Calculated properties

## gaseous Bi(SiH3)2⁻, singlet, anion of: bis(silyl)bismuth
ωB97X-D3(BJ) results
zero-point energy: 1.324 eV

## gaseous Hf(NMe2)3(OiPr), name: tris(dimethylamido)(isopropoxo)hafnium
ωB97X-D3(BJ) results
zero-point energy: 9.345 eV

## gaseous O2CH, name: the neutral radical of the formato ligand
ωB97X-D3(BJ) results
zero-point energy: 0.491 eV

## gaseous Si(vinyl)Cl3⁻, doublet, anion of: trichloro(vinyl)silane
ωB97X-D3(BJ) results
zero-point energy: 1.275 eV

## gaseous GeBrI3, name: bromotriiodogermane
ωB97X-D3(BJ) results
zero-point energy: 0.094 eV
lowest harmonic wavenumber: 58 cm-1
highest harmonic wavenumber: 336 cm-1

## gaseous MoOCl(NEtMe), name: chloro(ethylmethylamido)oxomolybdenum
ωB97X-D3(BJ) results
remark: a ground state's spin is unsure
zero-point energy: 3.139 eV

## gaseous Cu(NH3)⁺, singlet, cation of: amminecopper
ωB97X-D3(BJ) results
zero-point energy: 1.058 eV
lowest harmonic wavenumber: 444 cm-1
highest harmonic wavenumber: 3569 cm-1

## gaseous ZnH(OEt)⁺, doublet, cation of: ethoxohydridozinc
ωB97X-D3(BJ) results
zero-point energy: 1.984 eV

## gaseous CoCl2(NH3), name: amminedichlorocobalt
ωB97X-D3(BJ) results
zero-point energy: 1.113 eV
lowest harmonic wavenumber: 63 cm-1
highest harmonic wavenumber: 3617 cm-1

## gaseous GeH2(GeH3)⁺, singlet, cation of: (germyl)dihydridogermanium
ωB97X-D3(BJ) results
zero-point energy: 1.042 eV
lowest harmonic wavenumber: 31 cm-1
highest harmonic wavenumber: 2270 cm-1

## gaseous SnF2⁻, doublet, anion of: tin difluoride
ωB97X-D3(BJ) results
zero-point energy: 0.070 eV

## gaseous MoH3⁻, quintet, anion of: molybdenum trihydride
ωB97X-D3(BJ) results
zero-point energy: 0.348 eV

## gaseous AlH2(OH2), name: aquadihydridoaluminium
ωB97X-D3(BJ) results
zero-point energy: 1.011 eV
lowest harmonic wavenumber: 132 cm-1
highest harmonic wavenumber: 3902 cm-1

## gaseous WCl6⁺, doublet, cation of: tungsten hexachloride
ωB97X-D3(BJ) results
zero-point energy: 0.233 eV
lowest harmonic wavenumber: 52 cm-1
highest harmonic wavenumber: 469 cm-1

## gaseous SnH2(OH2)⁺, doublet, in loosely held pieces, cation of: aquadihydridotin
ωB97X-D3(BJ) results
zero-point energy: 1.011 eV
lowest harmonic wavenumber: 149 cm-1
highest harmonic wavenumber: 4190 cm-1

## gaseous P(SiH3)2⁺, singlet, rearranged, cation of: bis(silyl)phosphorus
ωB97X-D3(BJ) results
zero-point energy: 1.420 eV